| formula | symmetry | case | functional | remark | result |
|---|---|---|---|---|---|
| orthorhombic titanium disilicide | Fddd | Ir replacing Ti, a shortest, b intermediate, c longest | r2SCAN meta-GGA | - | ΔV<sub>rel</sub>, 192-site supercell -5.1 Å3; distance from the point-defect atom to the closest silicon atom 2.54 Å; QTAIM charge of the Ir defect atom -1.30 e |
| indium(III) phosphide | - | Cu replacing In, charge-state-specific ground-state geometry | r2SCAN meta-GGA | - | Ω<sub>rel</sub> for q = -1 with E<sub>F</sub> at the valence-band maximum -18.6 Å3; relaxation volume of the defect with charge -1, electron chemical potential at the CBM -32.3 Å3; biaxial strain coefficient of the defect formation energy ((001) plane, tensile positive), lowest value over all orientations, charge state -1, Fermi energy at the valence-band edge 18 meV/%; maximum dE_f/dε over defect orientations for biaxial tensile strain in the (001) plane, q = -1, E<sub>F</sub> at the VBM 99 meV/%; lowest slope of formation energy vs. tensile strain among defect orientations, uniaxial stress along [110], charge -1, Fermi level at the valence band maximum 9 meV/%; upper limit over orientations of the formation energy vs. tensile strain slope, uniaxial stress along [110], charge -1, Fermi energy at the valence band edge 49 meV/% |
| θ-aluminum oxide | - | complex formed by N replacing O and an Al vacancy defect, charge-state-specific ground-state geometry | r2SCAN meta-GGA | not checked against measurements | Ω<sub>rel</sub> for q = -2 with E<sub>F</sub> at the valence-band maximum -0.4 Å3; relaxation volume of the defect with charge -2, electron chemical potential at the CBM -14.7 Å3 |
| aluminum nitride | - | Si replacing Al, charge-state-specific ground-state geometry | HSE06 hybrid DFT | not checked against measurements | Ω<sub>rel</sub> for q = -1 with E<sub>F</sub> at the valence-band maximum 3.2 Å3; relaxation volume of the defect with charge -1, electron chemical potential at the CBM -3.8 Å3; biaxial strain coefficient of the formation energy ((001) plane, tensile strain positive) in charge state -1, Fermi energy at the valence-band maximum -108 meV/%; lowest slope of formation energy vs. tensile strain among defect orientations, uniaxial stress along [100], charge -1, Fermi level at the valence band maximum -52 meV/%; upper limit over orientations of the formation energy vs. tensile strain slope, uniaxial stress along [100], charge -1, Fermi energy at the valence band edge -11 meV/% |